Calculated properties

r2SCAN run on ScIn3Ga6O12N2 in P3m1, temperature: 300 finished: lattice thermal conductivity along c at 300 K by the Boltzmann equation in r2SCAN = 11.32 W/(m K)
r2SCAN run on huanzalaite (magnesium tungsten oxide) finished: formation energy = -2.7 eV per atom; vs experiment: formation enthalpy -1533.9 kJ/mol (monoclinic, 298 K)
r2SCAN+U run on NiScO₃ in P2₁/c finished: formation energy = -2.4 eV per atom
r2SCANh run on tistarite (titanium sesquioxide) finished: magnetic moment = 0.0 μB per atom
r2SCAN run on GeSbTe₃ in R3̄, carriers: holes, per-atom: 0.1 finished: superconducting temperature with 0.1 holes per atom in r2SCAN = 0.0 K, superconducting temperature by anisotropic theory with 0.1 holes per atom in r2SCAN = 0.0 K, electron-phonon coupling λ with 0.1 holes per atom in r2SCAN = 0.26, logarithmic mean energy of the phonons that couple with 0.1 holes per atom in r2SCAN = 7.1 meV
r2SCAN+rVV10 run on InGaAl₂Sb₄(0 0 1) surface in P4̄2m finished: surface energy = 0.9 J/m²
r2SCAN run on ScNb₁₃N in P4/mmm finished: magnetic moment = 0.0 μB per atom
r2SCAN run on Li₅MgHf₁₈N₂₄ in Cm finished: shear modulus = 170 GPa, Young's modulus = 409 GPa
r2SCAN+rVV10 run on Sr3NiO4 in Pmmm finished: formation energy = -2.6 eV per atom
HSE06 run on Zn₂W₃O₈ in P6₃mc finished: volume = 11 Å³ per atom
Boltzmann equation in the hybrid HSE06, with Li's mass set to 63.5 run on Li₂NiGeO₄ in C2/m, temperature: 300, mass of: Li, mass: 63.5 finished: mean width of the phonons, as a share of their frequency, at 300 K by the Boltzmann equation in HSE06, with one element's mass changed = 2.67 %, share of the lattice thermal conductivity that is tunnelling between modes at 300 K by the Boltzmann equation in HSE06, with one element's mass changed = 7.03 %, share of the heat-carrying phonons' scattering that is by four-phonon collisions at 300 K by the Boltzmann equation in HSE06, with one element's mass changed = 19.2 %, free path beyond which half of the heat is carried at 300 K by the Boltzmann equation in HSE06, with one element's mass changed = 5.5 nm
HSE06 run on Sr₃Ga₃N₅ in P1̄ finished: calculated band gap = 2.6 eV
HSE06 run on ScNb₃O₆ in P6₃/mcm finished: formation energy = -2.8 eV per atom
r2SCAN+rVV10 run on Cd₈Te₇Se(1 1 0) surface in F4̄3m finished: surface energy = 0.4 J/m²
r2SCAN run on Mg2TiO3 in P-3m1 finished: largest atomic moment = 0.98 μB, magnetisation = 0.00 T, size of the spin polarisation at Fermi level = 0.00 %, lead of parallel spins over the best other order = -60 meV per magnetic atom
r2SCAN run on Sc₂WC₂N(101̄2) surface in P6₃/mmc finished: work function = 3.6 eV
the Boltzmann equation for a metal (r2SCAN, scaled by Ziman's formula, with PBEsol's spin-orbit correction) run on Lu₂GaSi in Amm2, spin-orbit: if heavy finished: phonon-limited resistivity at 77 K by Ziman's formula in r2SCAN, with any correction for spin-orbit coupling = 4.31 μΩ cm
r2SCAN run on Rb₂GaAlSn₄ in Cc, temperature: 300 finished: lattice thermal conductivity in its best direction at 300 K by the Boltzmann equation in r2SCAN = 0.62 W/(m K), mean lattice thermal conductivity with one isotope of each element at 300 K by the Boltzmann equation in r2SCAN = 0.53 W/(m K), share of the heat-carrying phonons' scattering that is by four-phonon collisions at 300 K by the Boltzmann equation in r2SCAN = 19.2 %, free path beyond which half of the heat is carried at 300 K by the Boltzmann equation in r2SCAN = 7.3 nm, lattice thermal conductivity along a at 300 K by the Boltzmann equation in r2SCAN = 0.58 W/(m K), lattice thermal conductivity along b at 300 K by the Boltzmann equation in r2SCAN = 0.62 W/(m K)
r2SCAN run on AuInSiTe₄ in P222 finished: density = 6.16 g/cm³, energy above competing phases = 59 meV/atom, cohesive energy = 2.98 eV/atom
r2SCAN run on 4H polytype of indium(III) antimonide(213̄0) surface finished: surface energy = 0.4 J/m²
Boltzmann equation in r2SCAN+U run on K2Ti4O9 in C2/c, temperature: 300 finished: mean lattice thermal conductivity in r2SCAN+U at 300 K = 1.42 W/(m K), lattice thermal conductivity in its worst direction at 300 K by the Boltzmann equation in r2SCAN+U = 0.55 W/(m K), ratio of the best direction's lattice thermal conductivity to the worst's at 300 K by the Boltzmann equation in r2SCAN+U = 3.93, mean width of the phonons, as a share of their frequency, at 300 K by the Boltzmann equation in r2SCAN+U = 4.20 %, share of the lattice thermal conductivity that is tunnelling between modes at 300 K by the Boltzmann equation in r2SCAN+U = 54.00 %
r2SCAN+DMFT at 600 K with no U on the anions and a fixed double counting, paramagnetic, from the conductivity under 0.5 eV run on Co₃Mn₃Ge₂Te₄ in P6̄m2, double counting: fixed, bands: r2scan, kelvin: 600, wavelength: 5000 finished: plasma energy of the conductivity under 0.5 eV by DMFT = 2.85 eV
HSE06 run on hcp Xe in P63/mmc finished: calculated band gap = 7.4 eV; vs experiment: Xe (solid): band gap 9.28 eV (ionization to conduction band bottom)
AMSET without the carriers' screening of phonons (r2SCAN's bands fitted to HSE06's, with spin-orbit coupling) run on Te₃S in P3₁21, temperature: 300, bands: hse06, carriers: electrons, doping: 19 finished: Seebeck coefficient with 10¹⁹ electrons per cm³ at 300 K by AMSET = -305 μV/K, peak power factor with electrons at 300 K by AMSET = 17.8 μW/(cm K²), peak power factor with electrons at 300 K by AMSET along the best axis = 19.3 μW/(cm K²), ratio of the best axis's peak power factor with electrons at 300 K by AMSET to the worst axis's at that doping = 1.1, peak figure of merit with electrons at 300 K for an assumed lattice = 0.38